Calculated properties

At the DD-r2SCAN level, a nearest-neighbor S_O–Vac_O pair in theta-Al2O3 (C2/m) (most stable configuration on the diffusion path) (remark: not checked against measurements) shows an Ω_rel at q = 0 of 8.0 Å3.

At the r2SCAN meta-GGA level, Ge on Y's site next to Ge on Y's site in cubic Y2O3 (Ia-3) (in its lowest form at each charge) (remark: not checked against measurements) shows a trace of the relaxation volume tensor for q = -2, EF at the VBM of 9.0 Å3, a trace of the relaxation volume tensor for q = -2, EF at the CBM of 0.3 Å3, a min. slope of formation energy vs. (001) biaxial tensile strain across orientational variants of the defect, q = -2, EF = VBM of -93 meV/%, a max. slope of formation energy vs. (001) biaxial tensile strain across orientational variants of the defect, q = -2, EF = VBM of -75 meV/%, a rate of change of the formation energy with uniaxial-stress tensile strain along [110], q = -2, Fermi energy at the valence band edge, lowest value over orientations of -86 meV/% and a strain coefficient of the formation energy (tension positive) for uniaxial loading along [110] with free lateral relaxation, most positive over orientations, charge -2, Fermi level at EV of 25 meV/%.

At the r2SCAN meta-GGA level, a He_i center in Ta (Im-3m) (energetically preferred site, He with 4 neighboring Ta) (remark: rough, from a coarse k-mesh) shows a relaxation volume ΔV_rel of 5.8 Å3.

According to r2SCAN meta-GGA, a nearest-neighbor Mg_Si–O_i pair in 4H-SiC (lowest formation energy configuration for each q) (remark: not checked against measurements) has a trace of the relaxation volume tensor for q = -2, EF at the VBM of 17.4 Å3, a trace of the relaxation volume tensor for q = -2, EF at the CBM of 16.7 Å3, a dE_f/dε_∥ ((001) biaxial strain, tension positive, charge state -2, EF = E_VBM) of -443 meV/%, a rate of change of the formation energy with uniaxial-stress tensile strain along [100], q = -2, Fermi energy at the valence band edge, lowest value over orientations of -269 meV/% and a strain coefficient of the formation energy (tension positive) for uniaxial loading along [100] with free lateral relaxation, most positive over orientations, charge -2, Fermi level at EV of -118 meV/%.

At the DFT (PBEsol) level, a Mg_Ti center in B1 TiC (remark: not checked against measurements) shows a relaxation volume ΔV_rel of 2.7 Å3, a formation energy sensitivity to equibiaxial tensile strain in the (001) plane, ∂E_form/∂ε of -69 meV/% and a formation energy change per unit tensile strain under [100] uniaxial stress of -28 meV/%.

According to RPBE, a P_i center in Co (Fm-3m) (ferromagnetic phase, P at its ground-state site, 6 Co in its first shell) (remark: rough, from a coarse k-mesh) has a relaxation volume ΔV_rel of 16.0 Å3.

According to r2SCAN meta-GGA, Si on Al's site next to a vacancy of La in rhombohedral LaAlO3 (R-3c) (in its lowest form at each charge) (remark: rough, as the host's stress is far from linear; not checked against measurements) has a trace of the relaxation volume tensor for q = -2, EF at the VBM of -6.9 Å3, a trace of the relaxation volume tensor for q = -2, EF at the CBM of -5.0 Å3, a dE_f/dε_∥ ((001) biaxial strain, tension positive, charge state -2, EF = E_VBM) of 201 meV/% and a rate of change of formation energy with axial tensile strain, stress applied along [100] only, charge -2, electron chemical potential at the valence band maximum of 45 meV/%.

According to r2SCAN meta-GGA, a Pd_i center in hexagonal La2O3 (most stable configuration on the diffusion path) (remark: a rival form or path lies close; not checked against measurements) has an Ω_rel at q = 0 of 25.8 Å3.

According to r2SCAN meta-GGA, Ca on Zr's site next to Si on Zr's site in monoclinic ZrO2 (P21/c) (in its lowest form at each charge) (remark: not checked against measurements) has a trace of the relaxation volume tensor for q = -2, EF at the VBM of 11.2 Å3, a trace of the relaxation volume tensor for q = -2, EF at the CBM of 10.9 Å3, a dE_f/dε_∥ ((001) biaxial strain, tension positive, charge state -2, EF = E_VBM) of -108 meV/% and a rate of change of formation energy with axial tensile strain, stress applied along [100] only, charge -2, electron chemical potential at the valence band maximum of -186 meV/%.

At the r2SCAN meta-GGA level, a nearest-neighbor Be_Ga–F_N pair in wurtzite GaN (lowest formation energy configuration for each q) (remark: not checked against measurements) shows a trace of the relaxation volume tensor for q = -1, EF at the VBM of -2.2 Å3, a trace of the relaxation volume tensor for q = -1, EF at the CBM of -7.9 Å3, a dE_f/dε_∥ ((001) biaxial strain, tension positive, charge state -1, EF = E_VBM) of 63 meV/%, a rate of change of the formation energy with uniaxial-stress tensile strain along [100], q = -1, Fermi energy at the valence band edge, lowest value over orientations of -44 meV/% and a strain coefficient of the formation energy (tension positive) for uniaxial loading along [100] with free lateral relaxation, most positive over orientations, charge -1, Fermi level at EV of 152 meV/%.

At the DD-r2SCAN level, a nearest-neighbor Mg_In–N_P pair in ZB InP (lowest formation energy configuration for each q) shows a trace of the relaxation volume tensor for q = -1, EF at the VBM of -29.3 Å3, a trace of the relaxation volume tensor for q = -1, EF at the CBM of -43.4 Å3, a dE_f/dε_∥ ((001) biaxial strain, tension positive, charge state -1, EF = E_VBM) of 118 meV/%, a rate of change of the formation energy with uniaxial-stress tensile strain along [110], q = -1, Fermi energy at the valence band edge, lowest value over orientations of 57 meV/% and a strain coefficient of the formation energy (tension positive) for uniaxial loading along [110] with free lateral relaxation, most positive over orientations, charge -1, Fermi level at EV of 60 meV/%.

According to DD-r2SCAN, a Pd_Ga center in zinc-blende GaP (F-43m) (lowest formation energy configuration for each q) (remark: not checked against measurements) has a trace of the relaxation volume tensor for q = -2, EF at the VBM of -0.3 Å3, a trace of the relaxation volume tensor for q = -2, EF at the CBM of 5.4 Å3, a dE_f/dε_∥ ((001) biaxial strain, tension positive, charge state -2, EF = E_VBM) of 2 meV/%, a rate of change of the formation energy with uniaxial-stress tensile strain along [110], q = -2, Fermi energy at the valence band edge, lowest value over orientations of -24 meV/% and a strain coefficient of the formation energy (tension positive) for uniaxial loading along [110] with free lateral relaxation, most positive over orientations, charge -2, Fermi level at EV of 26 meV/%.

At the HSE06 hybrid DFT level, a nearest-neighbor N_O–H_i pair in cubic Sc2O3 (Ia-3) (lowest formation energy configuration for each q) (remark: the pair may not be bound; not checked against measurements) shows a trace of the relaxation volume tensor for q = -2, EF at the VBM of 7.6 Å3, a trace of the relaxation volume tensor for q = -2, EF at the CBM of 5.0 Å3, a min. slope of formation energy vs. (001) biaxial tensile strain across orientational variants of the defect, q = -2, EF = VBM of -101 meV/%, a max. slope of formation energy vs. (001) biaxial tensile strain across orientational variants of the defect, q = -2, EF = VBM of -96 meV/%, a rate of change of the formation energy with uniaxial-stress tensile strain along [110], q = -2, Fermi energy at the valence band edge, lowest value over orientations of -55 meV/% and a strain coefficient of the formation energy (tension positive) for uniaxial loading along [110] with free lateral relaxation, most positive over orientations, charge -2, Fermi level at EV of -18 meV/%.

According to r2SCAN meta-GGA, nitrogen hopping between interstitial positions in Ta2C (P-3m1) (highest saddle point for diffusion in the (001) plane, N coordinated by 3 Ta) (remark: rough, from a coarse k-mesh) has a relaxation volume ΔV_rel of 8.5 Å3.

At the r2SCAN meta-GGA level, the rearranged defect originating from C_Mo in Al5Mo (R-3c) (remark: a host atom left its site as it relaxed; another form has nearly the same energy) shows an Ω_rel (supercell size: 192 sites) of 6.3 Å3, a distance from the point-defect atom to the closest aluminum atom of 1.99 Å and a displacement of the C defect atom from its original site of 1.70 Å.

According to HSE06 hybrid DFT, S on Si's site next to interstitial Ni in diamond cubic Si (Fd-3m) (in its lowest form at each charge) has a trace of the relaxation volume tensor for q = +1, EF at the VBM of 6.7 Å3, a trace of the relaxation volume tensor for q = +1, EF at the CBM of 3.9 Å3, a min. slope of formation energy vs. (001) biaxial tensile strain across orientational variants of the defect, q = +1, EF = VBM of -82 meV/%, a max. slope of formation energy vs. (001) biaxial tensile strain across orientational variants of the defect, q = +1, EF = VBM of -8 meV/%, a rate of change of the formation energy with uniaxial-stress tensile strain along [110], q = +1, Fermi energy at the valence band edge, lowest value over orientations of -86 meV/% and a strain coefficient of the formation energy (tension positive) for uniaxial loading along [110] with free lateral relaxation, most positive over orientations, charge +1, Fermi level at EV of 13 meV/%.

According to r2SCAN meta-GGA, C on O's site next to Ta on Hf's site in monoclinic HfO2 (P21/c) (in its lowest form at each charge) (remark: not checked against measurements) has a trace of the relaxation volume tensor for q = +2, EF at the VBM of 0.2 Å3 and a trace of the relaxation volume tensor for q = +2, EF at the CBM of 2.0 Å3.

According to DFT (PBEsol), a Cl_i center in CaF2 (Fm-3m) (most stable configuration on the diffusion path) (remark: not checked against measurements) has a trace of the relaxation volume tensor for q = +1, EF at the VBM of 27.1 Å3 and a trace of the relaxation volume tensor for q = +1, EF at the CBM of 37.9 Å3.

According to r2SCAN meta-GGA, argon hopping between interstitial positions in PtAl2 (Fm-3m) (Ar substituting for Pt and displacing it when at rest, top saddle along the 3D diffusion path, Ar bonded to 2 Pt and 4 Al, host Al shifted off ideal lattice positions) (remark: rough, from a coarse k-mesh) has a relaxation volume ΔV_rel of 22.0 Å3.

According to DD-r2SCAN, Si on B's site next to a vacancy of N in BN (F-43m) (in its lowest form at each charge) (remark: not checked against measurements) has a trace of the relaxation volume tensor for q = +2, EF at the VBM of 5.0 Å3, a trace of the relaxation volume tensor for q = +2, EF at the CBM of 6.2 Å3, a dE_f/dε_∥ ((001) biaxial strain, tension positive, charge state +2, EF = E_VBM) of -201 meV/%, a rate of change of the formation energy with uniaxial-stress tensile strain along [110], q = +2, Fermi energy at the valence band edge, lowest value over orientations of -151 meV/% and a strain coefficient of the formation energy (tension positive) for uniaxial loading along [110] with free lateral relaxation, most positive over orientations, charge +2, Fermi level at EV of -53 meV/%.

At the HSE06 hybrid DFT level, a Mg_i center in zinc-blende AlAs (F-43m) (most stable configuration on the diffusion path) (remark: not checked against measurements) shows a trace of the relaxation volume tensor for q = +2, EF at the VBM of 16.1 Å3 and a trace of the relaxation volume tensor for q = +2, EF at the CBM of 9.2 Å3.

According to r2SCAN meta-GGA, a nearest-neighbor Be_Ga–S_O pair in β-Ga2O3 (lowest formation energy configuration for each q) (remark: not checked against measurements) has a trace of the relaxation volume tensor for q = -1, EF at the VBM of 3.2 Å3, a trace of the relaxation volume tensor for q = -1, EF at the CBM of -4.0 Å3, a dE_f/dε_∥ ((001) biaxial strain, tension positive, charge state -1, EF = E_VBM) of 48 meV/% and a rate of change of formation energy with axial tensile strain, stress applied along [100] only, charge -1, electron chemical potential at the valence band maximum of 30 meV/%.

At the DD-r2SCAN level, a nearest-neighbor La_Zr–W_Hf pair in ordered Hf0.5Zr0.5O2 (Pc) (chemically ordered alloy, most stable configuration at every charge state) (remark: not checked against measurements) shows a trace of the relaxation volume tensor for q = -1, EF at the VBM of 11.7 Å3 and a trace of the relaxation volume tensor for q = -1, EF at the CBM of 9.5 Å3.

According to HSE06 hybrid DFT, Al on Ge's site next to N on O's site in alpha-quartz GeO2 (P3121) (in its lowest form at each charge) (remark: depends on the cell's size; not checked against measurements) has a trace of the relaxation volume tensor for q = +1, EF at the VBM of -5.5 Å3 and a trace of the relaxation volume tensor for q = +1, EF at the CBM of 3.5 Å3.

At the HSEsol level, a nearest-neighbor Li_Be–Li_Be pair in wurtzite BeO (lowest formation energy configuration for each q) (remark: not checked against measurements) shows a trace of the relaxation volume tensor for q = -1, EF at the VBM of 9.6 Å3, a trace of the relaxation volume tensor for q = -1, EF at the CBM of 1.6 Å3, a dE_f/dε_∥ ((001) biaxial strain, tension positive, charge state -1, EF = E_VBM) of -354 meV/%, a rate of change of the formation energy with uniaxial-stress tensile strain along [100], q = -1, Fermi energy at the valence band edge, lowest value over orientations of -137 meV/% and a strain coefficient of the formation energy (tension positive) for uniaxial loading along [100] with free lateral relaxation, most positive over orientations, charge -1, Fermi level at EV of -130 meV/%.

At the HSE06 hybrid DFT level, an Au_Zn center in zinc-blende ZnS (lowest formation energy configuration for each q) (remark: not checked against measurements) shows an Ω_rel at q = 0 of 5.3 Å3, a minimum dE_f/dε over defect orientations for biaxial tensile strain in the (001) plane, charge state 0 of -77 meV/%, a maximum dE_f/dε over defect orientations for biaxial tensile strain in the (001) plane, charge state 0 of 8 meV/%, a strain derivative of the defect formation energy for uniaxial stress along [110] (tensile strain positive), charge state 0, minimum over defect orientations of -47 meV/% and a rate of change of the formation energy with uniaxial-stress tensile strain along [110], q = 0, highest value over orientations of 9 meV/%.

At the HSE06 hybrid DFT level, Ag on Zn's site next to a vacancy of O in wurtzite ZnO (P63mc) (in its lowest form at each charge) (remark: not checked against measurements) shows a trace of the relaxation volume tensor for q = +1, EF at the VBM of 13.2 Å3, a trace of the relaxation volume tensor for q = +1, EF at the CBM of 15.8 Å3, a dE_f/dε_∥ ((001) biaxial strain, tension positive, charge state +1, EF = E_VBM) of -133 meV/%, a rate of change of the formation energy with uniaxial-stress tensile strain along [100], q = +1, Fermi energy at the valence band edge, lowest value over orientations of -51 meV/% and a strain coefficient of the formation energy (tension positive) for uniaxial loading along [100] with free lateral relaxation, most positive over orientations, charge +1, Fermi level at EV of -31 meV/%.

According to r2SCAN meta-GGA, a F_i center in cubic TaC (most stable configuration on the diffusion path) (remark: not checked against measurements) has a relaxation volume ΔV_rel of 13.2 Å3.

According to DD-r2SCAN, a substitutional vanadium impurity at the silicon site in sinoite (Si2N2O) (lowest formation energy configuration for each q) (remark: not checked against measurements) has an Ω_rel at q = 0 of 6.4 Å3.

According to HSE06 hybrid DFT, Hf on Al's site next to Li on Al's site in wurtzite AlN (P63mc) (in its lowest form at each charge) (remark: not checked against measurements) has an Ω_rel at q = 0 of 10.4 Å3, a slope of the defect formation energy versus biaxial strain in the (001) plane (tensile positive) for charge state 0 of -315 meV/%, a strain derivative of the defect formation energy for uniaxial stress along [100] (tensile strain positive), charge state 0, minimum over defect orientations of -122 meV/% and a rate of change of the formation energy with uniaxial-stress tensile strain along [100], q = 0, highest value over orientations of -101 meV/%.

At the HSE06 hybrid DFT level, a vacancy of Zn next to a vacancy of Zn in zinc-blende ZnSe (F-43m) (in its lowest form at each charge) (remark: the pair may not be bound; an unsure charge correction; not checked against measurements) shows a trace of the relaxation volume tensor for q = -4, EF at the VBM of -14.4 Å3 and a trace of the relaxation volume tensor for q = -4, EF at the CBM of -60.6 Å3.

At the DD-r2SCAN level, a nearest-neighbor Vac_O–Vac_Si pair in quartz (SiO2) (P3_221) (lowest formation energy configuration for each q) (remark: depends on the cell's size; not checked against measurements) shows a trace of the relaxation volume tensor for q = -2, EF at the VBM of -77.0 Å3, a trace of the relaxation volume tensor for q = -2, EF at the CBM of -118.4 Å3, a dE_f/dε_∥ ((001) biaxial strain, tension positive, charge state -2, EF = E_VBM) of 340 meV/%, a rate of change of the formation energy with uniaxial-stress tensile strain along [100], q = -2, Fermi energy at the valence band edge, lowest value over orientations of -24 meV/% and a strain coefficient of the formation energy (tension positive) for uniaxial loading along [100] with free lateral relaxation, most positive over orientations, charge -2, Fermi level at EV of 388 meV/%.